Simulation summary

Within HSE06 with 50% exact exchange, LiPbH3 [Pm-3m] (share: 50) is found to have a band gap by HSE06 with 50% exact exchange of 0.50 eV.

MgPtF6 [R-3] was studied in r²SCAN, where its theoretical least direct gap equals 3.03 eV.

Ni5Os3Ta4Te8 [P1] was studied in r2SCAN+rVV10, where its density equals 10.61 g/cm³, its energy above competing phases equals 64 meV/atom, its cohesive energy equals 5.49 eV/atom and its states at Fermi level equals 0.45 per eV per atom.

TiTa8Te [P4/nmm] (compare: mixture) was studied in PBE against the same mixture, where its energy in PBE above the mixture of its competing phases equals 22 meV per atom.

Within r2SCANh, Sr2NbO3N [Cmc21] is found to have a theoretical least direct gap of 2.30 eV, a density of 5.31 g/cm³ and an energy above competing phases of -21 meV/atom.

Within r2SCAN+rVV10, CoNiPt2 [P4/mmm] is found to have a volume of 13 Å³/atom.

MnCo3C [Pm-3m] was studied in r²SCAN, where its formation energy equals 0.0 eV/atom.

CsVF4 [P4/mmm] was studied in HSE06, where its formation energy equals -3.3 eV/atom.

Cs2SrF4 [I4/mmm] was studied in r²SCAN, where its formation energy equals -3.4 eV/atom.

Th3Ge2Se2 [Fdd2] was studied in r2SCAN+rVV10, where its volume equals 25 Å³/atom.

Within r²SCAN, La2Ti2O7 [Cmc21] is found to have an energy given off on taking up solid Si of 0.41 eV per Si atom and a mass that the first step takes up as Si of 17.4 %.

Within PBE, KPt2Te3 [R-3m] is found to have a magnetic moment of 0.0 μB/atom.